Compound	Case	Functional	Remark	Result
amorphous-phase La2Si2O7	reaction Si-O + H2S → Si-SH + H-O of one molecule with one Si-O bond, at one 1.61 Å bond between the attacked Si (bonded to 4 O) and the leaving O (bonded to 1 Si and 2 La, at 99° and 109° to the bond), selected for its low transition state	r2SCAN on r2SCAN+rVV10 geometries	barely checked against measurements; a learned potential made the glass; other bonds change too; probably about 0.2 eV too low, to judge by coupled cluster on molecules; the search is unsure in glasses with a metal; the attacked bond doesn't fully break	ΔE‡ (relative to the separated gas molecule and glass) 1.97 eV
amorphous Y2O3	reaction Y-O + H2 → Y-H + H-O of one molecule with one Y-O bond, lowest found in a search over such bonds	r2SCAN on r2SCAN+rVV10 geometries	barely checked against measurements; a learned potential made the glass; probably about 0.2 eV too low, to judge by coupled cluster on molecules; the search is unsure in glasses with a metal; the molecule may have easier ways to react	ΔE‡ (relative to the separated gas molecule and glass) 0.37 eV
hydroxylated (-111) surface of monoclinic HfO2, bearing 2.3 terminal and 2.3 bridging OH groups per square nanometre	reaction W(CO)6 → W(CO)5* + CO (neutral ligand's displacement), lateral cell area of 1.31 nm²	RPBE//r2SCAN+rVV10	not checked against measurements; the barrier may be largely the molecule's release from another site	transition state energy with respect to the isolated reactants 2.15 eV; backward barrier from the adsorbed products 0.23 eV
amorphous InGaZnO4	reaction In-O + NH3 → In-NH2 + H-O of one molecule with one In-O bond, at one 2.13 Å bond picked as typical, with the attacked In bonded to 5 O, and the leaving O to 1 Ga, 2 Zn and 1 In at angles of 110°, 114° and 116° to the bond	PBE0-D3(BJ) on r2SCAN+rVV10 geometries	barely checked against measurements; a learned potential made the glass; other bonds change too; probably about 0.2 eV too low, to judge by coupled cluster on molecules; the search is unsure in glasses with a metal	ΔE‡ (relative to the separated gas molecule and glass) 2.02 eV
amorphous-phase GeS2	reaction Ge-S + H2S → Ge-SH + H-S of one molecule with one Ge-S bond, representative scissile bond of 2.26 Å, attacked Ge center 4-fold coordinated by S, departing S 2-fold by Ge with a bond angle of 82°	PBE0-D3(BJ) on r2SCAN+rVV10 geometries	barely checked against measurements; a learned potential made the glass; probably about 0.2 eV too low, to judge by coupled cluster on molecules	ΔE‡ (relative to the separated gas molecule and glass) 1.14 eV; barrier height from the molecule's lowest-energy configuration adjacent to the bond 0.48 eV
amorphous Si3N4 with NH2 and NH surface densities of 4.3 and 4.3 nm⁻²	etch step (*N)2(*NH)Si(NH2) + HCl(g) → (*N)2(*NH)SiCl + NH3(g) (HCl replacing NH2), at the silicon atom originally bound to nitrogen at 1.71, 1.71, 1.81 and 1.85 Å, with the 1.71 Å bond being cleaved, 1.16 nm² slab model	rev-vdW-DF2//r2SCAN+rVV10	r2SCAN+rVV10 missed its lab check on barriers; a higher saddle may lie on the way; its edge-sharing tetrahedra may be unusually reactive; one patch of a glass that a learned potential made; one site of one small amorphous model; the saddle covers only a later part of the step; the surface is metastable, as it has a lower form	barrier height relative to the separated reactants 0.39 eV
Si52N56H16 supercell representing Si-rich amorphous SiN:H with 13 at% H	reaction Si-Si + NH3 → Si-NH2 + H-Si of one molecule with one Si-Si bond, at a 2.34 Å bond chosen as representative, where the Si under attack is bound to 3 N and 1 Si and the departing Si to 2 N and 2 Si, the latter's back bonds at 98°, 118° and 121° to the bond	r2SCAN on r2SCAN+rVV10 geometries	barely checked against measurements; the glass is a bond-switching model; other bonds change too; probably about 0.2 eV too low, to judge by coupled cluster on molecules; leaves out any barrier to the bond's final parting	ΔE‡ (relative to the separated gas molecule and glass) 2.66 eV
BPSG with an atomic ratio B:P:Si = 3:2:14 (modeled as Si28B6P4O75)	reaction P=O + H2 → P(H)-OH of one molecule with one P=O bond, 3-bond average, typical sites	rev-vdW-DF2 on r2SCAN+rVV10 geometries	barely checked against measurements; the glass is a bond-switching model; probably about 0.2 eV too low, to judge by coupled cluster on molecules	ΔE‡ (relative to the separated gas molecule and glass) 2.11 eV; barrier height from the molecule's lowest-energy configuration adjacent to the bond 2.05 eV